Computed values

Calculations on Pb_Al (site 1 of 3) in rhombohedral Mg5Al9 (space group R-3m) (1 out of 36) with r²SCAN+SOC (remark: doubtful: it includes the strain energy of another functional's geometry) yield a substitution energy E_sub of 0.75 eV.